Computed values

1. fluorinated (111)-oriented bixbyite Y2O3 surface with 3.1 μ-F per nm², surface O atom (bonded to 3 Y; 0.5 Å below the surface's top heavy atom; one of 9 alike): r2SCAN+rVV10 minimum O–Y bond length 2.20 angstrom, maximum O–Y bond length 2.22 angstrom